{"compound": "(1 1 0) orthorhombic ordered Hf0.5Ti0.5Si2 surface", "space_group": "F222", "system": "8.5 Å slab", "method": "PBEsol", "surface energy [J/m²]": 2.38}
{"compound": "(1 0 0) orthorhombic NbWMo surface", "space_group": "Fmm2", "system": "6.4 Å slab", "method": "PBE", "surface energy [J/m²]": 3.39}
{"compound": "(0 1 0) monoclinic NiZnS4 surface", "space_group": "P2_1/c", "system": "8.6 Å slab", "method": "MACE-MPA-0 (machine-learned potential)", "surface energy [J/m²]": 0.24}
{"compound": "SrCu2N2", "space_group": "P2/m", "system": "(110) surface, 12.5 Å film", "method": "MACE-MPA-0 (machine-learned potential)", "surface energy [J/m²]": -0.06}
{"compound": "(0 1 0) orthorhombic BaZnF4 surface", "space_group": "Cmc2_1", "system": "7.3 Å slab", "method": "PBEsol", "surface energy [J/m²]": 0.28}
{"compound": "(1 0 0) orthorhombic Ga2AlP3 surface", "space_group": "Imm2", "system": "5.8 Å slab", "method": "PBE", "remark": "doubtful: it includes the strain energy of another functional's geometry", "surface energy [J/m²]": 0.88}
{"compound": "(1 0 0) wurtzite-derived MgGeN2 surface", "system": "13.7 Å slab", "method": "PET-OMat-S (machine-learned potential)", "surface energy [J/m²]": 1.60}
{"compound": "(1 0 0) tetragonal Y2BiO2 surface", "space_group": "I4/mmm", "system": "9.7 Å slab", "method": "r2SCAN", "surface energy [J/m²]": 1.05}